Calculated properties

compound & case & functional & remark & result \\
\hline
amorphous SiO$_{2}$ with 2.1 OSiMe3/nm² and 2.1 OH/nm² & one impact of a neutral 25 eV Ar atom, along the normal, aimed 0.1 Å from the highest Si atom, closest distance of the line 1.55 Å to H 1.8 Å above the top and 1.67 Å to H 1.9 Å above the top, with the slab at 0 K, depths taken from the host's highest atom, positive beneath, negative above & r2SCAN molecular dynamics & one trajectory, not a mean; a learned potential made the glass & projectile depth after 49.1 fs -1.43 Å; projectile depth after 72.6 fs -1.97 Å; projectile depth after 94.1 fs -2.50 Å; projectile depth after 115.6 fs -3.04 Å \\
Si(100)-(2×1), with one Br on each dimer atom & one impact of a neutral 25 eV Xe atom, incident along the normal, aimed at a point 0.1 Å from the highest Si atom, on a line that passes 0.77 Å from Br 2.1 Å above the top and 0.10 Å from Si at the top, slab at 0 K, depths below the host's highest atom, negative above it & r2SCAN molecular dynamics & one trajectory, not a mean & projectile depth after 66.7 fs -3.15 Å; projectile depth after 94.6 fs -2.68 Å; projectile depth after 219.3 fs -1.54 Å; projectile depth after 345.3 fs -2.01 Å; projectile depth after 513.3 fs -3.77 Å; projectile depth after 633.3 fs -5.47 Å \\
bare W(100) & one impact of a neutral 15 eV He atom, incident along the normal, on a line that passes 1.86 Å from W at the top and 1.91 Å from W at the top, slab at 0 K, depths below the host's highest atom, negative above it & r2SCAN molecular dynamics & one trajectory, not a mean & projectile depth after 0.5 fs -2.97 Å; projectile depth after 2.9 fs -2.32 Å; projectile depth after 5.4 fs -1.67 Å; projectile depth after 7.8 fs -1.02 Å; projectile depth after 10.4 fs -0.38 Å; projectile depth after 13.2 fs 0.27 Å \\
substrate-free single-layer h-BN & one impact of a neutral 5 eV F atom, polar angle 0°, aim 0.1 Å from highest B, trajectory clearing a top B by 0.10 Å and a top N by 1.38 Å, T$_{slab}$ = 0 K, depth origin at the host's highest atom, positive downward & r2SCAN molecular dynamics & one trajectory, not a mean & projectile depth after 76.8 fs -2.29 Å \\